Simulation summary

Calculations on TiTaBa2O6 in P4/mmm with HSE06 hybrid DFT yield a N(E) within ~0.2 eV of EF of 0.194 states/eV per atom, a GH of 111.6 GPa, a polycrystalline Young's modulus (Hill) of 278.5 GPa, a c11 of 355.3 GPa, a c12 of 109.6 GPa and a c13 of 103.9 GPa.

With DFT (PBEsol), we obtain for Ni3Pd2Co2 in Cm (+3% shear strain between [010] and [100]) a N(E) within ~0.2 eV of EF of 1.135 states/eV per atom, a spin polarisation in the vicinity of the Fermi level of -75.68 %, a largest local spin magnetic moment μ_spin of 1.889 Bohr magnetons, an energy relative to the unstrained structure of 4.533 meV/atom and a τ_shear of 4.078 GPa.

Calculations on Ti2HfTe6 in P-31m (-2.4% biaxial strain in the (0001) plane) with HSE06+D3(BJ) (remark: doubtful: the average over energy may be far from the value at the Fermi level itself, and can even change the other way) yield a N(E) within ~0.2 eV of EF of 0.257 states/eV per atom.

Calculations on HfTiVTe6 in P3m1 with DFT-LDA yield a N(E) within ~0.2 eV of EF of 0.582 states/eV per atom, a spin polarisation in the vicinity of the Fermi level of 32.61 % and a largest local spin magnetic moment μ_spin of 1.187 Bohr magnetons.